{"formula": "W2S3Te", "sg": "C2/m", "case": "sheet, 1 layer", "xc": "GLLB-SC", "electron band mass [m₀]": 0.42}
{"formula": "MoSc3N4(010) slab", "sg": "P2/c", "case": "t_film = 12.4 Å", "xc": "HSE06", "calculated minimum direct energy gap [eV]": 0.300}